Calculated properties

Within LDA, a free-standing 2D crystal of MoO$_{6}$W (+0.75% in-plane biaxial strain) (remark: doubtful) is found to have an ionization potential of 8.36 eV.